Relaxed structures from a DFT study of the reaction Ir(acac)(CO)2* → Ir(acac)(CO)* + CO* on Ir(211) precovered with 1.6 acac per nm²

They can include metastable forms and reference structures, such as a clean host or a free molecule. Learned potentials proposed many of the starting structures, and made any amorphous part.

A slab (C15H21Ir120O6), relaxed in rev-vdW-DF2 with the first 60 atoms held:
162
Lattice="13.643 0 0 -2.7286 13.3674 0 0 0 27.5" pbc="T T F"
Ir 6.822 0 6
Ir -0.273 1.337 6
Ir 6.276 2.674 6
Ir -0.819 4.01 6
Ir 5.73 5.347 6
Ir -1.364 6.684 6
Ir 5.184 8.02 6
Ir -1.91 9.357 6
Ir 4.639 10.694 6
Ir -2.456 12.031 6
Ir 2.183 0.446 6.788
Ir 8.732 1.782 6.788
Ir 1.637 3.119 6.788
Ir 8.186 4.456 6.788
Ir 1.091 5.792 6.788
Ir 7.64 7.129 6.788
Ir 0.546 8.466 6.788
Ir 7.094 9.803 6.788
Ir 0 11.139 6.788
Ir 6.549 12.476 6.788
Ir 11.187 0.891 7.575
Ir 4.093 2.228 7.575
Ir 10.642 3.565 7.575
Ir 3.547 4.901 7.575
Ir 10.096 6.238 7.575
Ir 3.002 7.575 7.575
Ir 9.55 8.912 7.575
Ir 2.456 10.248 7.575
Ir 9.004 11.585 7.575
Ir 1.91 12.922 7.575
Ir 0 0 8.363
Ir 6.549 1.337 8.363
Ir -0.546 2.674 8.363
Ir 6.003 4.01 8.363
Ir -1.091 5.347 8.363
Ir 5.457 6.684 8.363
Ir -1.637 8.02 8.363
Ir 4.912 9.357 8.363
Ir -2.183 10.694 8.363
Ir 4.366 12.031 8.363
Ir 9.004 0.446 9.151
Ir 1.91 1.782 9.151
Ir 8.459 3.119 9.151
Ir 1.364 4.456 9.151
Ir 7.913 5.792 9.151
Ir 0.819 7.129 9.151
Ir 7.367 8.466 9.151
Ir 0.273 9.803 9.151
Ir 6.822 11.139 9.151
Ir -0.273 12.476 9.151
Ir 4.366 0.891 9.938
Ir 10.914 2.228 9.938
Ir 3.82 3.565 9.938
Ir 10.369 4.901 9.938
Ir 3.274 6.238 9.938
Ir 9.823 7.575 9.938
Ir 2.729 8.912 9.938
Ir 9.277 10.248 9.938
Ir 2.183 11.585 9.938
Ir 8.732 12.922 9.938
Ir 13.347 1.334 10.718
Ir 6.243 2.669 10.717
Ir 12.794 3.997 10.719
Ir 5.698 5.339 10.719
Ir 12.255 6.687 10.712
Ir 5.155 8.016 10.713
Ir 11.703 9.359 10.722
Ir 4.609 10.694 10.715
Ir 11.161 12.029 10.719
Ir 4.057 13.357 10.717
Ir 7.065 9.798 11.448
Ir 2.158 0.44 11.457
Ir 8.693 1.776 11.457
Ir 1.612 3.121 11.459
Ir 8.158 4.452 11.454
Ir 1.059 5.787 11.454
Ir 7.604 7.124 11.461
Ir 0.521 8.469 11.451
Ir -0.029 11.136 11.456
Ir 6.512 12.469 11.458
Ir 11.195 0.897 12.258
Ir 4.098 2.226 12.29
Ir 10.639 3.596 12.302
Ir 3.555 4.904 12.332
Ir 10.109 6.248 12.272
Ir 3.003 7.567 12.265
Ir 9.553 8.883 12.293
Ir 2.458 10.255 12.3
Ir 9.016 11.576 12.259
Ir 1.919 12.91 12.334
Ir -0.001 0.007 13.144
Ir 6.548 1.325 13.108
Ir 6.019 4.003 13.121
Ir 12.54 5.345 13.083
Ir 5.467 6.678 13.117
Ir -1.628 8.024 13.127
Ir 4.916 9.356 13.101
Ir 11.447 10.706 13.146
Ir 4.378 12.031 13.135
Ir -0.538 2.681 13.157
Ir 7.894 5.786 13.746
Ir 8.989 0.441 13.78
Ir 1.872 1.784 13.767
Ir 8.462 3.105 13.771
Ir 1.338 4.486 13.782
Ir 0.776 7.12 13.76
Ir 7.332 8.475 13.774
Ir 0.206 9.809 13.768
Ir 6.804 11.13 13.776
Ir -0.293 12.476 13.783
Ir 10.831 2.166 14.507
Ir 2.652 8.898 14.534
Ir 9.165 10.246 14.507
Ir 8.631 12.895 14.498
Ir 4.266 0.887 14.563
Ir 3.762 3.566 14.586
Ir 10.281 4.843 14.636
Ir 3.183 6.26 14.567
Ir 9.75 7.603 14.596
Ir 2.118 11.553 14.556
O 11.835 5.336 16.02
H 6.781 2.693 16.191
H 5.685 8.809 16.201
H 1.501 1.449 16.254
O 9.181 5.326 16.336
O 3.738 6.979 16.374
C 3.601 8.335 16.375
O 4.527 1.35 16.49
C 4.65 2.697 16.526
C 9.273 6.65 16.54
C 11.753 6.437 16.631
C 10.593 7.305 16.552
C 2.23 8.863 16.601
O 2.124 11.271 16.624
C 3.52 3.578 16.736
H 6.132 4.272 16.73
C 6.041 3.184 16.84
C 4.824 9.083 16.828
H 4.682 10.171 16.765
H 7.181 6.948 16.9
H 1.547 8.082 16.954
H 3.804 4.583 17.071
H 10.666 8.24 17.113
C 2.153 3.243 17.247
C 1.999 10.168 17.226
C 1.657 1.823 17.286
H 0.113 6.162 17.355
C 8.143 7.215 17.359
H -0.53 7.864 17.419
H 8.214 8.308 17.437
C -0.763 6.796 17.545
H 2.398 1.149 17.74
O 1.457 4.165 17.669
H 0.698 1.79 17.817
H 6.272 2.907 17.885
H 5.05 8.802 17.873
H 8.178 6.774 18.37
H -1.084 6.651 18.59
H 0.472 9.947 18.691
C 1.543 10.215 18.652
H 1.657 11.228 19.055
H 2.083 9.483 19.269
